Computed values

Pt3Ni2In (P4/mmm) was studied in DFT-PBEsol, where its lowest optical phonon at the zone centre (negative if imaginary) equals 65.92 cm⁻¹.

Within DFT-PBEsol, Co2PdSn4 (R-3m, rhombohedral) ((0001)-plane biaxial strain: +0.75%) is found to have a lowest optical phonon at the zone centre (negative if imaginary) of 91.53 cm⁻¹.